Ta(CH3O)(NH2) adsorbed on N-terminated ε-TaN(10-11) was studied in rev-vdW-DF2, where its adsorbate Ta–N bond length equals 2.16 Å and its d_max(N-H) within the adsorbate equals 1.03 Å.